r2SCAN+rVV10 with HSE06 band edges predicts that F-43m ZnTe(110) on F-43m ScPdSb(110) has a VBO (ZnTe − ScPdSb) of -1.43 eV and a CBO (ZnTe − ScPdSb) of 0.205 eV.
r2SCAN+rVV10 with HSE06 band edges predicts that Fm-3m LiI(100) on Fd-3m Si(100), fit 3 has a VBO (LiI − Si) of -2.25 eV and a CBO (LiI − Si) of 1.60 eV.
r2SCAN+rVV10 with HSE06 band edges gives R3m MoS2(0001) on Immm CsO(010) a VBO (MoS2 − CsO) of -0.170 eV and a CBO (MoS2 − CsO) of -1.99 eV.
r2SCAN+rVV10 with HSE06 band edges predicts that pyroxene-type BiGaO3(001) deposited on cubic GaAs(110) has a VBO (BiGaO3 − GaAs) of -2.28 eV and a CBO (BiGaO3 − GaAs) of -0.642 eV.
r2SCAN+rVV10 with HSE06 band edges predicts that F-43m GaAs(111)B on R-3m GaGeTe(0001) has a VBO (GaAs − GaGeTe) of 0.608 eV and a CBO (GaAs − GaGeTe) of 1.11 eV.
r2SCAN+rVV10 with HSE06 band edges predicts that monoclinic Y2GeO5(110) deposited on triclinic HfZrO4(110) [baddeleyite (110)] has a VBO (Y2GeO5 − HfZrO4) of -0.412 eV and a CBO (Y2GeO5 − HfZrO4) of 0.0819 eV.
r2SCAN+rVV10 with HSE06 band edges predicts that P42/mmc PtS(101) on P42/mnm SnO2(100), fit 2 has a VBO (PtS − SnO2) of 2.51 eV and a CBO (PtS − SnO2) of 1.22 eV.
r2SCAN+rVV10 with HSE06 band edges predicts that P4/nmm NdSF(001) on P63mc InN(10-10) (remark: 4f levels left out) has a VBO (NdSF − InN) of 0.522 eV and a CBO (NdSF − InN) of 1.89 eV.
r2SCAN+rVV10 with HSE06 band edges gives R3c BiAlO3(11-20) on Pm-3m Na3OCl(110) a VBO (BiAlO3 − Na3OCl) of -0.761 eV and a CBO (BiAlO3 − Na3OCl) of -0.742 eV.
r2SCAN+rVV10 with HSE06 band edges predicts that orthorhombic Cs2P3(001) deposited on monoclinic TaON(111) has a VBO (Cs2P3 − TaON) of 2.89 eV and a CBO (Cs2P3 − TaON) of 1.20 eV.
r2SCAN+rVV10 with HSE06 band edges predicts that chalcopyrite AgInTe2(110) deposited on tetragonal BaTiO3(210), lattice match 2 has a VBO (AgInTe2 − BaTiO3) of 2.39 eV and a CBO (AgInTe2 − BaTiO3) of -0.0962 eV.
r2SCAN+rVV10 with HSE06 band edges predicts that trigonal Pr2O2Se(01-11) deposited on tetragonal AgAlSe2(110) (remark: 4f levels left out) has a VBO (Pr2O2Se − AgAlSe2) of 0.202 eV and a CBO (Pr2O2Se − AgAlSe2) of 0.892 eV.
r2SCAN+rVV10 with HSE06 band edges predicts that cubic KCl(100) deposited on ε-GaSe(0001) has a VBO (KCl − GaSe) of -1.94 eV and a CBO (KCl − GaSe) of 2.88 eV.
r2SCAN+rVV10 with HSE06 band edges predicts that α-BaCu2S2(100) deposited on tetragonal Ba3SiO5(112) has a VBO (BaCu2S2 − Ba3SiO5) of 1.59 eV and a CBO (BaCu2S2 − Ba3SiO5) of -1.31 eV.
r2SCAN+rVV10 with HSE06 band edges gives I41/a BaMoO4(101) on R-3m Bi2Se3(0001), fit 2 a VBO (BaMoO4 − Bi2Se3) of -1.08 eV and a CBO (BaMoO4 − Bi2Se3) of 4.23 eV.
r2SCAN+rVV10 with HSE06 band edges predicts that P42/nmc Zn3P2(001) on Cmcm DyCl3(001) (remark: 4f levels left out) has a VBO (Zn3P2 − DyCl3) of 4.49 eV and a CBO (Zn3P2 − DyCl3) of 0.876 eV.